Computed values

crystal & system & method & remark & result \\
\hline
SiMe3(NMe2) adsorbed on bare α-quartz SiO2(0001), closed by siloxane bridges & coverage 0.70 × 10¹⁴ cm⁻², molecular state & RPA@PBEsol//r2SCAN+rVV10 & not checked against measurements & adsorption energy (negative if bound) -0.35 eV \\
C$_{2}$H$_{2}$ on the (321) surface of molybdenum & - & rev-vdW-DF2 & this method missed its lab check & adsorption energy (negative if bound) -3.84 eV; formation energy (against CH4(g) and H2(g)) 0.67 eV \\